Computed values

- amorphous oxide with a metal composition of In:Ga:Zn = 1:2:1, In atom (with a share of the trapped electrons; neighbours O at 2.10, 2.17, 2.38 and 2.42 Å; nearest metal In at 2.81 Å; 3.99 Å from the defect) at interstitial H (charge -1; as a hydroxyl; nearest metals Zn at 2.3 Å, Zn at 2.4 Å, Ga at 2.5 Å, In at 2.7 Å and In at 3.0 Å): r²SCAN (remark: a learned potential made the glass; metals trap two of the electrons, and in HSE06 such forms are almost never as stable as charge +1) gain of s electrons in the atom's sphere (relative to the same atom without the defect) 0.16
- amorphous Ga2O3, Ga atom (bonded to 5 O; to 4 O without the defect; 2.56 Å from the defect) at interstitial H (charge -1; as a hydroxyl; nearest metals Ga at 2.6 Å, Ga at 2.6 Å, Ga at 2.8 Å, Ga at 2.8 Å and Ga at 2.9 Å): r²SCAN (remark: not checked against measurements; a learned potential made the glass; metals trap two of the electrons, and in HSE06 such forms are almost never as stable as charge +1; without the cell's charged background, about 0.2 eV higher per unit of positive charge; with the core hole its sign may differ) initial-state Ga 1s binding-energy shift (relative to its element's mean in the defect-free film) 0.17 eV, initial-state Ga 1s binding-energy shift (relative to the same atom without the defect) 0.01 eV
- coincidence interface of Rh(111) with two sheets of graphene, commensurate 13:16 surface cells, θ = 13.9°, ε(graphene) = -1.6%, -1.6%: r²SCAN+rVV10 (remark: an idealized interface) shortest Rh-C distance across the interface 2.91 Å
- amorphous oxide with a metal composition of In:Ga:Zn = 4:2:3, In atom (bonded to 5 O; 3.91 Å from the defect) at an O vacancy (charge +2; the missing O was bonded to 2 In, 1 Ga and 1 Zn; nearest metals Zn at 2.0 Å, In at 2.3 Å, In at 2.4 Å, Ga at 2.5 Å and Ga at 2.7 Å): LAK on r²SCAN geometries (remark: such values missed their lab check, which had only other elements; a learned potential made the glass) quadrupole coupling C_Q of ¹¹⁵In -193 MHz
- layered hexagonal phase of Al0.75Sc0.25N with an yttrium cation fraction of 8.33%, constrained to stay flat, on a wurtzite-phase (0001) template at -2% epitaxial strain, single quasirandom Al32Sc12Y4N48 supercell: HSE06 on r²SCAN+rVV10 geometries (remark: this method missed its lab check) calculated band gap (counting any defect levels) 2.68 eV
- amorphous oxide with a metal composition of In:Ga:Zn = 2:1:3, 24 In atoms, defect-free, melt-quenched sample 1: r²SCAN with semicore states (remark: such values missed their lab check, which had only other elements; a learned potential made the glass) mean size of the quadrupole coupling C_Q of ¹¹⁵In (over all) 213 MHz, mean size of the quadrupole coupling C_Q of ¹¹⁵In (over the 5 bonded to 5 O) 245 MHz, mean size of the quadrupole coupling C_Q of ¹¹⁵In (over the 18 bonded to 6 O) 205 MHz
- the aqueous equilibrium [Hf(OH)2(H2O)6]²⁺ + C5H8O2 ⇌ [Hf(C5H7O2)(OH)(H2O)4]²⁺ + 3 H2O, ligand, in any protonation state: acetylacetonate: ωB97M-V/SMD//B3LYP-D4 with 12 explicit outer waters (remark: not checked against measurements, and ωB97M-V/SMD's mean absolute error on binding constants is 1.8 log units) log10 of the equilibrium constant at 25 °C 8.2, standard Gibbs energy of reaction at 25 °C -46.5 kJ/mol
- amorphous InGaZnO4 quenched at 270 K/ps, O atom (bonded to 2 In and 1 Ga at 1.92 to 2.21 Å), defect-free, melt-quenched sample 4: LAK on r²SCAN geometries (remark: such values missed their lab check; a learned potential made the glass; the sign means little, as η is near 1) quadrupole coupling C_Q of ¹⁷O -4.76 MHz
- amorphous In-Ga oxide (In:Ga = 3:1), O atom (bonded to 4 In; 3.97 Å from the defect) at interstitial H (charge -1; as H on metal; nearest metals Ga at 1.5 Å, In at 2.3 Å, In at 2.5 Å, In at 3.3 Å and Ga at 3.4 Å): LAK on r²SCAN geometries (remark: such values missed their lab check; a learned potential made the glass; usually not the lowest form at this charge; includes a lasting rearrangement of the glass) quadrupole coupling C_Q of ¹⁷O -1.47 MHz
- organosilicate glass (SiCOH) with CH2 as a quarter of its bridges (modelled as Si32C16O48H32), reaction Si-O + HBr → Si-Br + H-O of one molecule with one Si-O bond, at one 1.62 Å bond picked for a low product, with the attacked Si bonded to 4 O, and the leaving O to 2 Si at an angle of 131° to the bond: transition-state theory on r²SCAN+rVV10 (remark: not checked against measurements; the glass is a bond-switching model; the highest of 2 saddles; rough, as the saddle's unstable mode wasn't resolved; no tunnelling or back reaction) log10 of the prefactor in s⁻¹ (including the zero-point term, 25 °C) 10.3, log10 of the rate constant in s⁻¹ (once the molecule is beside the bond, 400 °C) -3.5, log10 of the rate per bond in s⁻¹ (in equilibrium with the gas at 1 bar, 400 °C) -7.3, log10 of the prefactor in s⁻¹ (including the zero-point term, 400 °C) 10.9, log10 of the rate constant in s⁻¹ (once the molecule is beside the bond, 900 °C) 2.8, log10 of the rate per bond in s⁻¹ (in equilibrium with the gas at 1 bar, 900 °C) -2.2
- N2H4(ads) → NH2NH(ads) + H(ads) on acetylacetonate-covered Rh(111) (1.9 ligands/nm²), 1.57 nm² cell, acac: acetylacetonate: harmonic transition-state theory on RPBE//rev-vdW-DF2 (remark: the barrier may be too high, as the path starts above the reactants' lowest state) log10 of the forward rate constant in s⁻¹ (200 °C) 3.6, log10 of the forward rate constant in s⁻¹ (300 °C) 5.5, log10 of the forward rate constant in s⁻¹ (400 °C) 6.8, log10 of the backward rate constant in s⁻¹ (300 °C, per site at unit coverages) 4.7
- non-crystalline HfO2 with 6.7 surface OH groups per square nanometer, reaction [C4H10O3P]H* + Hf(NMe2)4 → [C4H10O3P]Hf(NMe2)3* + HNMe2 (Hf(NMe2)4 = tetrakis(dimethylamido)hafnium) at a full inhibitor layer of butylphosphonic acid (bound by BuPO3H2 + OH* → PC4H10O3* + H2O; 3.3 per nm²), in-plane cell area 1.19 nm², pressure of the gas 10 Pa: transition-state theory on optB88-vdW//r²SCAN+rVV10 (remark: not checked against measurements; from a constrained structure, not a true saddle; one patch of a glass that a learned potential made; the separated products may be too high; the top may be a constrained point on the way into the layer; with estimated vibrations) log10 of the net rate per site in s⁻¹, ignoring competing reactions (150 °C) -1.0, log10 of the net rate per site in s⁻¹, ignoring competing reactions (250 °C) -2.3, log10 of the net rate per site in s⁻¹, ignoring competing reactions (350 °C) -3.1
- clean W(110) surface, reaction Si(nBu)(OH)3 → Si(nBu)(OH)2* + OH* (Si(nBu)(OH)3 = butyltrihydroxysilane), in-plane cell area 1.13 nm², pressure of the gas 10 Pa: transition-state theory on optB88-vdW//r²SCAN+rVV10 (remark: r2SCAN+rVV10 missed its lab check on sticking probabilities; the adsorbed molecule has a nearly broken bond; the product can fall back, so it assumes a further step that takes 1 s) log10 of the net rate per site in s⁻¹, ignoring competing reactions (150 °C) 4.3, log10 of the net rate per site in s⁻¹, ignoring competing reactions (250 °C) 4.3, log10 of the net rate per site in s⁻¹, ignoring competing reactions (350 °C) 2.5, log10 of the net rate per site in s⁻¹, ignoring competing reactions (450 °C) 0.0
- ZrSi2(110) surface in Cmcm, No. 63, outer planes as cut: Zr/Si/Si/Si at depths of 0.0/0.5/1.2/1.6 Å, axes: 3.7 × 14.8 × 3.7 Å: optB88-vdW//rev-vdW-DF2 (remark: not checked against measurements) surface energy 1.89 J/m2
- otherwise Br-covered Si(001)-2×1, reaction AsH3(g) → AsH2* + H* (dissociative adsorption) at the two atoms of one dimer (bare Si and bare Si), 2.36 nm² cell: transition-state theory on r²SCAN+rVV10 (remark: this method missed its lab check on barriers) log10 of the rate constant of crossing the barrier in s⁻¹ (from the adsorbed state, 400 °C) 9.3, log10 of the rate constant of crossing the barrier in s⁻¹ (from the adsorbed state, 600 °C) 10.1, log10 of the rate constant of crossing the barrier in s⁻¹ (from the adsorbed state, 800 °C) 10.6, log10 of the rate constant of crossing the barrier in s⁻¹ (from the adsorbed state, 1000 °C) 10.9
- Al2O3 on cation-terminated In0.5Ga0.5As(001), mean line of the regular O atoms inside the amorphous Al2O3 in a stack: PBEsol on HSE06 geometries (remark: one small model of the interface; the alloy is an ordered stand-in) standard deviation over atoms of the initial-state O 1s shift 0.35 eV
- single gas-phase pair of neutral Mo and Pd atoms, most stable electronic state found, E = 0 for the dissociated atoms: scalar-relativistic r²SCAN (remark: not checked against measurements) interaction energy (1.3 Å apart) 45.24 eV, interaction energy (1.4 Å apart) 27.65 eV, interaction energy (1.5 Å apart) 16.77 eV, interaction energy (1.6 Å apart) 10.00 eV, interaction energy (1.8 Å apart) 2.505 eV, interaction energy (2 Å apart) -0.481 eV
- bixbyite In2O3 in Ia-3, No. 206, point defect Ti_In, C2 site of the In sublattice, net charge +1, 1x10^20 defects per cm^3, ignoring scattering by free electrons and holes: HSE06 (partly with r²SCAN force constants) + T-matrix and Boltzmann transport (remark: the same calculation in r2SCAN missed its lab check on dopants that give free carriers; the defect's scattering is probably a little low) mean phonon-defect scattering rate (0.5 THz) 0.013 ns⁻¹, mean phonon-defect scattering rate (1 THz) 0.21 ns⁻¹, mean phonon-defect scattering rate (1.5 THz) 1.1 ns⁻¹, mean phonon-defect scattering rate (2 THz) 3.5 ns⁻¹, mean phonon-defect scattering rate (3 THz) 26 ns⁻¹, mean phonon-defect scattering rate (4 THz) 46 ns⁻¹
- SiOCH, modeled as methylated amorphous SiO2 with 2.8 Si-CH3 and 1.4 OH per nm², reaction O-H* + SiH(NMe2)3 → O-Si(NMe2)3* + H2 (SiH(NMe2)3 = tris(dimethylamino)silane), cell footprint 1.45 nm²: r²SCAN+rVV10 (remark: not checked against measurements; one patch of a glass that a learned potential made; the slab may have a lower form) reaction energy (from the separated reactants to the adsorbed products) -1.84 eV, reaction energy (from the separated reactants to the separated products) -1.75 eV, desorption energy of the gaseous product 0.09 eV
- gaseous SF3Br⁺, doublet, cation of: bromotrifluorosulfur: ωB97X-D3(BJ) Hirshfeld charge on the S atom 0.71 e, least positive Hirshfeld charge on one F atom 0.03 e, most positive Hirshfeld charge on one F atom 0.04 e, Hirshfeld charge on the Br atom 0.17 e, Hirshfeld spin population on the S atom 0.00, Hirshfeld spin population on each F atom 0.00
- hydrogen-passivated silicon (001) surface with 2×1 periodicity, reaction H* + H* → H2(g) (recombinative desorption) at facing atoms of two dimer rows (Si-H and Ge-H), cell cross-section 2.36 nm² parallel to the surface: r²SCAN+rVV10 zero-point correction to the activation barrier -0.14 eV, zero-point correction to the reaction energy (to the separated products) -0.15 eV
- 4:1:1 amorphous In-Ga-Zn oxide (In:Ga:Zn atomic ratio): r²SCAN (remark: a learned potential made the glass; sensitive to soft modes) ionic part of the static dielectric constant 10.1
- gaseous SiH2Me2, name: dimethylsilane: ωB97X-D3(BJ) Hirshfeld charge on the Si atom 0.33 e, Hirshfeld charge on each lone H on the central Si -0.08 e, Hirshfeld charge on each methyl ligand -0.08 e
- clean TiO2-terminated (001) surface of tetragonal SrTiO3, etch step NF3(g) → F (on 1 Ti) + NF2 (on 1 Ti), where the NF2 is held only through its F, with no bond from its N to the surface (NF3 breaking its N-F bond), simulation cell with a 1.21 nm² cross-section parallel to the surface: RPBE//r²SCAN+rVV10 (remark: not checked against measurements) adsorption energy before reaction (negative if bound) 0.09 eV
- OH/NH-covered β-Si3N4(0001), with 6.0 OH nm⁻² and 6.0 NH nm⁻², H2 adsorbed on a full inhibitor layer of (dimethylamino)trimethylsilane (bound by SiMe3(NMe2) + H* → SiC3H9* + C2H7N; 2.0 per nm²), in-plane cell area 1.50 nm², pressure of the gas 10 Pa: transition-state theory on optB88-vdW//r²SCAN+rVV10 (remark: r2SCAN+rVV10 missed its lab check on layers' densities and losses; the slab has a lower form) log10 of the equilibrium fractional coverage by the intact molecule, ignoring reactions (250 °C) -6.8
- wurtzite GaN with Sc on 16.7% of the cation sites, (0001) film at 0% biaxial strain, one quasi-random Ga40Sc8N48 cell, uniform polarization reversal through the layered hexagonal structure: r²SCAN+rVV10 (remark: this method missed its lab check; real films switch at far lower fields) intrinsic coercive field from the path's steepest slope (forward) 35.4 MV/cm, intrinsic coercive field from the path's steepest slope (backward) 35.6 MV/cm
- single Ni atom on unsupported monolayer hexagonal BN with one B vacancy at 6% equibiaxial tensile strain: HSE06+rVV10 on r²SCAN+rVV10 geometries (remark: the same calculation in r2SCAN+rVV10 missed its lab check; the top is a crossing of two electronic states) energy relative to the free atom (at the transition state for passing through) -7.56 eV, energy relative to an adatom on the pristine sheet (at the transition state for passing through) -6.98 eV
- the aqueous cleavage of the Si-O bond of Si(OH)2-O in the ring Si(OH)2O(Si(OH)2O) (a cluster model of strained SiO2) by OH⁻, 3 further explicit waters, etchant at 1 mol/L, an alternative to the lowest path found, associative path: r²SCAN-D4/SMD//B3LYP-D4 (remark: this method missed its lab check) Gibbs energy barrier at 25 °C (largest rise from the reactants or any minimum reached first) 35.8 kJ/mol
- C54-TiSi2(111) slab with one S atom substituted at the Ti site 1.0 Å below its Si-terminated surface, c > b > a cell setting, S does not stay on the site when relaxed: rev-vdW-DF2 (remark: this method missed its lab check on pure metals; the clean surface is partly reconstructed; metastable, as the impurity lies lower away from the site) substitution energy (S taken from gaseous H2S minus H2, Ti returned to solid Ti) 1.31 eV, segregation energy (from the like site 4.7 Å deep, negative if this site is favored) -2.31 eV
- a stack of amorphous HfO2 between TaN(001) electrodes with 4.8 more O per nm², interface 2: LAK (remark: one small model of the interface; the same calculation in HSE06 failed its lab check) electron barrier from the Fermi level to the oxide's CBM 1.13 eV
- gaseous MoCl(NCMe)2, name: bis(acetonitrile)chloromolybdenum: ωB97M-V//ωB97X-D3(BJ) (remark: not checked against measurements) vertical ionization energy 6.02 eV, adiabatic ionization energy 5.02 eV
- aqueous cleavage of the Si-C bond of Si(OH)3-CH2OH (a cluster model of a low-k film, as made or after a plasma) by HF, 3 additional explicit water molecules, 1 M etchant, associative mechanism: r²SCAN-D4/SMD//B3LYP-D4 (remark: this method missed its lab check; the change with temperature is unreliable) log10 of the Eyring rate per bond in s⁻¹ (80 °C, 1 mol/L of etchant) -8.2